Calculated properties

With GGA-PBE, we obtain for Ta$_{2}$TiGe$_{2}$Si$_{4}$ [No. 21] a mean nearest-neighbour (NN) distance of titanium for a coordination number of 10 of 2.727 angstrom.